Computed values

Formula & Case & Theory & Remark & Result \\
\hline
clean Si(001)-2×1 & band of the antisymmetric Si-Cl stretch of Cl bonded to Si (one mode per cell) at the reacting site after the step SiH2Cl2(g) → SiHCl2* + H* (at the two atoms of one dimer (bare Si and bare C)), 2.4 nm² cell & r2SCAN+rVV10 & the product may have lower forms & mean bond length ⟨r⟩ of the stretching bonds 2.052 Å; Cartesian spring constant between the bonded atoms along the internuclear axis 13.9 eV/Å² \\
amorphous phase of InGaZnO$_4$ & reaction Zn-O + H2O → Zn-OH + H-O of one molecule with one Zn-O bond, at one 1.97 Å bond chosen for a low-energy saddle point, where the Zn under attack has 4 O neighbours and the leaving O has 2 Zn and 2 In, its other bonds lying at 84°, 113° and 166° to this one & transition-state theory on r2SCAN+rVV10 & not checked against measurements; a learned potential made the glass; other bonds change too; the search is unsure in glasses with a metal; the attacked bond doesn't fully break; no tunnelling or back reaction & reaction rate per bond at 400 °C in equilibrium with a gas reservoir at 1 bar (log10 of the value in s⁻¹) 5.3; reaction rate per bond at 900 °C in equilibrium with a gas reservoir at 1 bar (log10 of the value in s⁻¹) 5.0 \\